DFT results

formula & case & method & remark & result \\
\hline
C adatom on Ru(0001) already carrying 3.9 CO species/nm² & lateral cell area: 1.02 nm² & rev-vdW-DF2 & this method missed its lab check on clean surfaces & formation energy relative to CH4(g) and H2(g) 1.24 eV; ΔE_ads relative to the clean surface (positive = weaker adsorption) 0.14 eV \\
cyclic C(CC)CHCHCHCH adsorbed on the Mo(110) surface & - & rev-vdW-DF2 & this method missed its lab check & formation energy relative to CH4(g) and H2(g) 5.76 eV \\